additional O atom in a-Ti60Ni40, mean over cells, without zero-point energy by PBEsol on rescaled r²SCAN geometries (remark: not checked against measurements; a learned potential made the glass) -> solution energy per atom at the most stable site relative to triplet O2 gas -5.74 eV
protolytic elimination of HCl from Hf(NH2)Cl3 + NH3 to form Hf(NH2)2Cl2 in the gas phase by ωB97M-V//ωB97X-D3(BJ) (remark: this method missed its lab check on transition metals' reaction enthalpies) -> enthalpy of reaction at 298 K 82.0 kJ/mol, ΔG_r at 1 bar and 100 °C 87.3 kJ/mol, ΔG_r at 1 bar and 200 °C 88.1 kJ/mol, ΔG_r at 1 bar and 300 °C 88.7 kJ/mol, ΔG_r at 1 bar and 400 °C 89.0 kJ/mol
diamond-cubic Ge (Fd-3m), Ga on Ge's site next to Ga on Ge's site, net spin 1 μB at charge -1 and 0 μB at charge -2 by HISS + one-dimensional multiphonon theory with HSE06 coupling (remark: the pair isn't bound at some charges; from an extrapolated curve; other routes probably dominate; such values missed their lab check badly, and real capture can be far faster) -> direct nonradiative multiphonon electron capture cross section at T = 300 K, initial charge state -1 4.1e-20 cm²
O_i near the a-Al2O3/a-InGa3Zn2O8 interface, 5.8 Å into the amorphous InGa3Zn2O8 from interface 1, bonded to 1 O at charge +2, bonded to 1 Ga + 2 In + 1 Zn at charge -2, Fermi level at the VBM of amorphous InGa3Zn2O8, against O2 molecules by HISS (remark: one site in one model; the defect moves or rebonds away from this site; its depth differs with its charge; not checked against measurements) -> formation energy of the defect with charge q = -1 3.61 eV, formation energy of the defect with charge q = -2 5.17 eV
amorphous In-Zn oxide (In:Zn = 5:1), In atom (bonded to 5 O at 2.06 to 2.21 Å) (the higher in coupling of 2 such), defect-free, quenched sample 6 by r2SCAN (remark: such values missed their lab check, which had only other elements; a learned potential made the glass) -> C_Q(¹¹⁵In) 333 MHz, electric field gradient asymmetry parameter 0.77
otherwise clean AlAs(110), reaction H2(g) + CH3* → H* + CH4(g) (exchange with a surface group; the molecule's H atom bonds to the surface group's C atom, and the rest of the molecule stays on the surface) at a surface Al atom, a neighbouring As bears H, 1.36 nm² cell by r²SCAN+rVV10 (remark: not checked against measurements) -> activation barrier relative to the adsorbed state 1.12 eV, E_TS relative to separated reactants 1.00 eV, reverse barrier height with respect to the products in their adsorbed state 1.12 eV, energetic span of the reaction path, desorption included (largest rise from any state to a later one) 1.12 eV
solid Co(C9H21Si2)2 (C9H21Si2 has SMILES C[Si](C)(C)C=C[CH-][Si](C)(C)C), molecular crystal, space group P21/c, 4 formula units per primitive cell by rev-vdW-DF2 (remark: this method missed its lab check on differences between like compounds; this functional's sublimation energies depend on the pseudopotentials) -> electronic sublimation energy (no vibrational corrections) 127.2 kJ/mol, Δ_subH at 298 K (approximated by static Δ_subE − 2RT) 122.2 kJ/mol, ΔE (crystal → unrelaxed gas-phase molecules) 131.7 kJ/mol, energy of the gas-phase optimised molecule relative to the isolated molecule in its crystal conformation -4.5 kJ/mol
protolytic elimination of HCl from MoH(O)2Cl + H2 to form MoH2(O)2 in the gas phase by collision-limit rate theory on PBE0-D3(BJ)//ωB97X-D3(BJ) (remark: the same calculation in ωB97M-V missed its lab check on rates; no saddle was found, and the real rate may be far lower) -> log10 of an upper limit on the rate constant (cm³ molecule⁻¹ s⁻¹) at 100 °C in the high-pressure limit -28.0, log10 of an upper limit on the rate constant (cm³ molecule⁻¹ s⁻¹) at 200 °C in the high-pressure limit -23.9, log10 of an upper limit on the rate constant (cm³ molecule⁻¹ s⁻¹) at 300 °C in the high-pressure limit -21.2, log10 of an upper limit on the rate constant (cm³ molecule⁻¹ s⁻¹) at 400 °C in the high-pressure limit -19.3
Rh(Me-amd)(CO)2 adsorbed on Rh(111) precovered with 5.7 NH per nm², 1.57 nm² cell, Me-amd: N,N'-dimethylacetamidinate by rev-vdW-DF2 (remark: this method missed its lab check on clean surfaces; a ligand is bound by another atom than usual) -> change in adsorption energy relative to the clean surface (positive = weaker binding) 1.20 eV
amorphous In-Ga-Zn oxide (In:Ga:Zn = 3:2:1), O atom (bonded to 1 In and 1 Ga; to 2 In and 1 Ga without the defect; 1.68 Å from the defect) at interstitial H (charge +1; as a hydroxyl; nearest metals In at 2.5 Å, Zn at 2.5 Å, Zn at 2.8 Å, In at 2.9 Å and In at 3.0 Å) by LAK on r²SCAN geometries (remark: such values missed their lab check; a learned potential made the glass; the sign means little, as η is near 1) -> ¹⁷O quadrupole coupling C_Q (eQV_zz/h) -3.39 MHz
Si0.5Ge0.5(100) with the buckled-dimer p(2×2) reconstruction, originally bare, with an adsorbed H density of 4.9 atoms nm⁻², reaction H(g) → H(surface), 1.23 nm² cell by r²SCAN+rVV10 (remark: this method missed its lab check on metals; one random arrangement of the alloy) -> integral reaction energy at this coverage, averaged from zero coverage -3.17 eV
zinc-blende GaAs (F-43m), nearest-neighbor Ga_As–N_As pair, charge -2, Cs symmetry, local vibrational mode: the 3rd highest of 3 by HSE06 at r²SCAN's lattice -> harmonic wavenumber for a supercell of 64 lattice sites with single-k-point sampling 426 cm^-1
N2O adsorbed on fluorinated bixbyite In2O3(111), with 3.4 bridging F per nm², coverage 0.56 per nm², intact by rev-vdW-DF2//r²SCAN+rVV10 (remark: not checked against measurements) -> adsorption energy E_ads (negative = exothermic) -0.32 eV
wurtzite AlN containing 8.33 at.% yttrium relative to total cations, (0001) film at 0% biaxial strain, one quasi-random Al44Y4N48 cell, uniform polarization reversal through the layered hexagonal structure by r2SCAN (remark: the same calculation in r2SCAN+rVV10 missed its lab check; real films switch at far lower fields) -> theoretical intrinsic coercivity from the steepest slope of the polarization-reversal path, forward 34.7 MV/cm, theoretical intrinsic coercivity from the steepest slope of the polarization-reversal path, backward 34.6 MV/cm
hydroxylated monoclinic HfO2(-111) with 2.3 terminal and 2.3 bridging OH/nm², reaction O-SiH2(NHtBu)* + H2O → O-SiH2(OH)* + tBuNH2 (co-reactant's ligand exchange; following O-H* + SiH2(NHtBu)2 → O-SiH2(NHtBu)* + tBuNH2; the grafted Si is bonded to two O of the surface), 1.31 nm² cell by rev-vdW-DF2//r²SCAN+rVV10 (remark: not checked against measurements; other bonds change too) -> E(separated products) − E(separated reactants) -0.37 eV, E_rxn with the gaseous product still adsorbed, relative to the separated reactants -1.05 eV, energy cost of desorbing the gaseous product from the surface 0.68 eV
4H-SiC (P63mc), B on C's site next to Be on Si's site, 4H polytype, charge 0, spin 1/2, on the hexagonal site of Si and the quasi-cubic site of C, about Cs symmetry, nucleus: Be with 3 C at 1.77 to 1.82 Å, part of the defect, 2.44 Å from the atom with the most spin by HSE06 (remark: this charge is never the stable one; probably depends on the cell's size) -> ⁹Be hyperfine eigenvalue with the smallest magnitude 0.59 MHz, principal ⁹Be hyperfine coupling of middle magnitude 2.39 MHz, principal hyperfine value of Be-9, largest in magnitude 2.81 MHz
adsorbed Ni(CH2CHCH2)2 splitting into adsorbed Ni(CH2CHCH2) and adsorbed CH2CHCH2 on the Si-terminated (111) facet of NiSi2, precovered with 5.2 CH2CHCH2 nm⁻², 1.15 nm² cell by optB88-vdW//rev-vdW-DF2 (remark: the same calculation in rev-vdW-DF2 missed its lab check on clean surfaces' barriers; the layer has a lower arrangement that the search missed; the layer rearranges into a higher form than its reference, and a lower one may exist; the search may have missed a lower arrangement of the layer; it binds differently on the clean surface) -> TS energy shift, covered minus clean surface, gas-referenced 2.76 eV
5-layer stack of H-MoTe2 in AbA BcB CaC AbA CaC stacking, sites lettered from the bottom, anions in capitals by rev-vdW-DF2 (remark: not checked against measurements) -> atom-averaged electrostatic potential of layer 2 minus that of layer 1 (counting from the bottom) -47.7 mV, atom-averaged electrostatic potential of layer 3 minus that of layer 2 (counting from the bottom) -58.9 mV, atom-averaged electrostatic potential of layer 4 minus that of layer 3 (counting from the bottom) -54.2 mV, atom-averaged electrostatic potential of layer 5 minus that of layer 4 (counting from the bottom) 43.2 mV
amorphous Ga-Zn oxide (Ga:Zn = 1:2), Zn atom (bonded to 4 O; 3.78 Å from the defect) at an O vacancy holding one H (charge -1; as H on metal; the missing O was bonded to 2 Ga and 1 Zn; nearest metals Zn at 1.8 Å, Ga at 1.9 Å, Ga at 2.1 Å, Zn at 2.7 Å and Ga at 3.4 Å) by r2SCAN (remark: not checked against measurements; a learned potential made the glass; metals trap two of the electrons, and in HSE06 such forms are almost never as stable as charge +1; without the cell's charged background, about 0.2 eV higher per unit of positive charge; with the core hole its sign may differ) -> initial-state Zn 1s binding energy relative to the average for zinc in the defect-free film 0.43 eV, defect-induced initial-state shift in the Zn 1s binding energy of the same atom -0.01 eV
MoS2, recoiling S atom, 2H polytype, bonded to 3 Mo, 150-atom cell at 0 K, at r2SCAN+rVV10's lattice, kicked about 3° off [0001], 47° from pointing at a bonded neighbour, on a line that passes 0.2 Å from the S atom 3.1 Å ahead, one trajectory after a recoil of 32.6 eV by RPBE on r²SCAN geometries (remark: not checked against measurements) -> maximum potential energy along the trajectory relative to the perfect crystal 23.68 eV
BAs (F-43m), in shear on (111) along [1-10], other stresses relaxed by r2SCAN -> stiffness of the softest long-wavelength acoustic mode at a shear strain of 28% 11.5 GPa
otherwise clean Ge(001)-2×1 in which the first atom's dimer partner is one Ga atom, reaction Cl* + H* → HCl(g) (recombinative desorption) at neighbouring atoms of two dimers in one row (Ge-Cl and Ge-H), 2.56 nm² cell by RPBE//r²SCAN+rVV10 (remark: not checked against measurements) -> net reaction energy to the desorbed, separated products 1.22 eV, ΔE_r to the adsorbed product state, prior to desorption 1.51 eV, energy cost of desorbing the gaseous product from the surface -0.28 eV
otherwise clean GaP(001)-2×4 with mixed dimers, reaction Cl* + H* → HCl(g) (recombinative desorption) at the two atoms of one dimer (Ga-Cl and P-H), 2.36 nm² cell by HSE06-D3(BJ)//r²SCAN+rVV10 (remark: its k-points omit Γ, so the gap may be too wide) -> calculated electronic gap of the thin slab model with its surface states prior to the reaction step 1.93 eV, E_HOMO (slab, vs. vacuum, before reaction) -5.40 eV, vacuum-aligned lowest empty level of the slab before the surface reaction -3.47 eV, calculated band gap of the thin slab after the reaction step (surface states included, any gas-phase product removed) 1.93 eV, vacuum-referenced highest occupied level of the reacted slab once any volatile product has desorbed -5.05 eV, vacuum-referenced LUMO level of the slab after the step and desorption of any gaseous product -3.12 eV
the gas-phase oxygen transfer Ir(Me-amd)(CO)2 + N2O → IrO(Me-amd)(CO)2 + N2, Me-amd: N,N'-dimethylacetamidinate by r²SCAN-D4//ωB97X-D3(BJ) (remark: the same calculation in ωB97M-V missed its lab check on activation energies; spin-contaminated; a far lower saddle may exist) -> activation enthalpy at 298 K relative to the separated reactants on the singlet surface 132.8 kJ/mol